First-principles data

Within LAK on r2SCAN geometries, an O atom (of a hydroxyl; neighbours Ga at 1.89 Å (which has 4 O), Ga at 1.89 Å (4 O); H at 1.005 Å; 1.0 Å from the defect) at interstitial H (charge +1; as a hydroxyl; nearest metals Ga at 2.4 Å, Zn at 2.6 Å, Ga at 2.6 Å, Ga at 3.1 Å and Zn at 3.1 Å) in amorphous InGaZnO4 (remark: such values missed their lab check; a learned potential made the glass) is found to have a quadrupole coupling C_Q of ¹⁷O of 6.67 MHz and a field-gradient asymmetry η of 0.57.

An O atom (bonded to 1 In, 2 Ga and 1 Zn; 2.97 Å from the defect) at an O vacancy holding one H (charge -1; as H on metal; the missing O was bonded to 1 In, 1 Ga and 2 Zn; nearest metals In at 1.4 Å, In at 2.1 Å, In at 2.1 Å, Zn at 3.0 Å and Ga at 3.4 Å) in amorphous In-Ga-Zn oxide (In:Ga:Zn = 4:2:3) was studied in r2SCAN meta-GGA (remark: such values missed their lab check; a learned potential made the glass; metals trap two of the electrons, and in HSE06 such forms are almost never as stable as charge +1), where its quadrupole coupling C_Q of ¹⁷O equals 2.75 MHz and its field-gradient asymmetry η equals 0.89.

Within HSE06 on r2SCAN geometries, an O atom (bonded to 4 In; 2.66 Å from the defect) at interstitial H (charge -1; as a hydroxyl; nearest metals In at 2.3 Å, In at 2.4 Å, In at 2.4 Å, In at 2.8 Å and In at 2.9 Å) in amorphous multicomponent oxide with In, Ga and Zn cations in a mole ratio of 3:1:2 (remark: such values missed their lab check; a learned potential made the glass; it may ionize in a larger cell; metals trap two of the electrons, and in HSE06 such forms are almost never as stable as charge +1) is found to have a quadrupole coupling C_Q of ¹⁷O of -2.94 MHz.

Within LAK on r2SCAN geometries, an O atom (bonded to 3 In; 1.83 Å from the defect) at interstitial H (charge +1; as a hydroxyl; nearest metals Zn at 2.5 Å, Zn at 2.5 Å, In at 2.7 Å, In at 2.9 Å and Zn at 3.1 Å) in amorphous indium-zinc oxide (1:2 In:Zn) (remark: such values missed their lab check; a learned potential made the glass; includes a lasting rearrangement of the glass) is found to have a quadrupole coupling C_Q of ¹⁷O of 2.65 MHz.

Within r2SCAN meta-GGA, an O atom (bonded to 3 In and 1 Ga at 1.88 to 2.41 Å) in amorphous In-Ga-Zn oxide (In:Ga:Zn = 4:1:1) (defect-free, quenched sample 1) (remark: such values missed their lab check; a learned potential made the glass) is found to have a quadrupole coupling C_Q of ¹⁷O of -3.37 MHz and a field-gradient asymmetry η of 0.84.

Within LAK on r2SCAN geometries, an O atom (bonded to 2 In and 1 Ga; 2.86 Å from the defect) at interstitial H (charge -1; as H on metal; nearest metals In at 2.0 Å, In at 2.1 Å, In at 2.3 Å, Zn at 2.8 Å and Ga at 3.4 Å) in amorphous multicomponent oxide with In, Ga and Zn cations in a mole ratio of 5:1:3 (remark: such values missed their lab check; a learned potential made the glass; usually not the lowest form at this charge) is found to have a quadrupole coupling C_Q of ¹⁷O of 4.94 MHz.

Within HSE06 on r2SCAN geometries, an O atom (bonded to 2 In, 1 Ga and 1 Zn; 2.90 Å from the defect) at an O vacancy holding one H (charge +1; as H on metal; the missing O was bonded to 3 In and 1 Ga; nearest metals Ga at 1.8 Å, In at 2.4 Å, In at 2.5 Å, In at 2.5 Å and Ga at 3.6 Å) in amorphous multicomponent oxide with In, Ga and Zn cations in a mole ratio of 2:1:2 (remark: such values missed their lab check; a learned potential made the glass) is found to have a quadrupole coupling C_Q of ¹⁷O of 2.99 MHz.

An O atom (neighbours Zn at 1.82 Å (which has 3 O), Zn at 2.00 Å (4 O), Zn at 2.06 Å (4 O), Zn at 2.16 Å (4 O); 2.46 Å from the defect) at an O vacancy (charge +2; the missing O was bonded to 4 Zn; nearest metals Zn at 2.1 Å, Zn at 2.3 Å, Zn at 2.3 Å, Zn at 2.4 Å and Zn at 2.9 Å) in amorphous gallium-zinc oxide (1:5 Ga:Zn) was studied in LAK on r2SCAN geometries (remark: such values missed their lab check; a learned potential made the glass), where its quadrupole coupling C_Q of ¹⁷O equals -1.54 MHz and its field-gradient asymmetry η equals 0.67.

Within LAK on r2SCAN geometries, an O atom (bonded to 1 In and 2 Ga; 3.50 Å from the defect) at an O vacancy (charge +2; the missing O was bonded to 1 In and 2 Ga; nearest metals Ga at 2.0 Å, In at 2.4 Å, Ga at 2.6 Å, Zn at 2.6 Å and In at 3.2 Å) in amorphous multicomponent oxide with In, Ga and Zn cations in a mole ratio of 1:2:1 (remark: such values missed their lab check; a learned potential made the glass; includes a lasting rearrangement of the glass) is found to have a quadrupole coupling C_Q of ¹⁷O of 3.65 MHz.

An O atom (bonded to 1 In and 3 Zn at 1.96 to 2.22 Å) in amorphous In-Ga-Zn oxide (In:Ga:Zn = 1:1:4) (defect-free, quenched sample 1) was studied in HSE06 on r2SCAN geometries (remark: such values missed their lab check; a learned potential made the glass), where its quadrupole coupling C_Q of ¹⁷O equals -3.60 MHz.